Calculated properties

| Compound | Symmetry | Case | Functional | Remark | Result |
|---|---|---|---|---|---|
| Sr4CaO5 | I4/m | - | DFT (r2SCAN) | - | elastic modulus C33 190.7 GPa; elastic modulus C44 58.27 GPa; Voigt-Reuss-Hill Poisson ratio ν_VRH 0.232; polycrystalline longitudinal sound velocity 6.205 km s⁻¹; polycrystalline transverse sound velocity 3.664 km s⁻¹; Debye temperature derived from elastic moduli 473.8 K |
| orthorhombic perovskite barium titanium oxide | - | +4.5% shear deformation between [010] and [100] | PET-OMat-S (machine-learned potential) | - | strain energy per atom 9.095 meV atom⁻¹; tangential stress 4.797 GPa |
| L12 TiPt3 | Pm-3m | -0.5% uniaxial strain along [001] | hybrid DFT (HSE06) | - | average band velocity magnitude at EF 3.564 10⁵ m/s; strain energy per atom 0.278 meV atom⁻¹; σ (uniaxial, tension positive) -1.222 GPa |
| Ti2Ta2Ru2Co3Ni3 | Cm | - | hybrid DFT (HSE06) | doubtful: it includes the strain energy of another functional's geometry | ΔEf 0.0 eV atom⁻¹ |
| Zr3Pd2PtIn3 | P-62m | - | DFT (PBEsol) | - | bulk modulus B0 142 GPa |
| MoCo2Pt | P4/mmm | - | DFT (PBEsol) | - | polycrystalline longitudinal sound velocity 5.942 km s⁻¹; polycrystalline transverse sound velocity 3.226 km s⁻¹; Debye temperature derived from elastic moduli 462.4 K |
| NbW5Mo | Fmm2 | +2.25% biaxial strain in the (001) plane, other dimensions held | HSE03 | - | DOS within ~0.2 eV of EF 0.358 states/eV per atom |
| Pd7Sn | Fm-3m | - | MACE-MPA-0 (machine-learned potential) | - | polycrystalline longitudinal sound velocity 4.259 km s⁻¹; polycrystalline transverse sound velocity 1.978 km s⁻¹; Debye temperature derived from elastic moduli 262.8 K |
| Sr2SH2 | P-3m1 | +4.5% shear strain between [1-100] and [0001] | WC | - | onset energy of strong light absorption (abs. coeff. 10/μm) 3.122 eV; optical reflectance for 589 nm light 15.42 %; refractive index at 589 nm 2.293; absorption index k at 589 nm 0.000; refractive index at 193 nm 2.005; absorption index k at 193 nm 1.499 |
| Rh8Ga | I4/mmm | - | PET-OMat-S (machine-learned potential) | - | V/N 14 A^3/atom |
| NbIr2Fe | Cmcm | - | DFT (PBEsol) | - | DOS within ~0.2 eV of EF 0.820 states/eV per atom; DOS spin polarization near EF -36.32 %; largest atomic spin magnetic moment 0.880 μ_B |
| CCl3F3Ge | C2/m | at the lattice parameters of CCl3F3Si | DFT-LDA | doubtful | effective mass of electrons 2.74 mₑ |
| Hg2PoTe | P4/mmm | +3% [110] uniaxial strain, lateral dimensions fixed | PET-MAD-S 1.6 (machine-learned potential) | without LO-TO splitting | highest-frequency Γ mode without LO–TO splitting 110 cm⁻¹ |
| AgAlTiS4 | C2 | - | rSCAN | doubtful: it includes the strain energy of another functional's geometry | ΔEf -1.1 eV atom⁻¹ |
| Be2CuScTe4 | Aem2 | - | DFT (PBEsol) | - | effective mass of electrons 1.02 mₑ |
| TaCo | R-3m | - | rSCAN | - | magnetization M 0.8 μB per atom |